First-principles data

* Co–Re pair (neutral atoms, isolated), lowest unrestricted SCF solution located: scalar-relativistic MP2 (remark: unlike r2SCAN's) net unpaired electron count at an internuclear distance of 1.2 Å 4, net unpaired electron count at an internuclear distance of 1.5 Å 0.00, net unpaired electron count at an internuclear distance of 1.8 Å 2
* an isolated pair of neutral F and V atoms, lowest electronic state found, spin-unrestricted: scalar-relativistic MP2 (remark: unlike r2SCAN's) net unpaired electron count at an internuclear distance of 0.5 Å 2, net unpaired electron count at an internuclear distance of 1.3 Å 2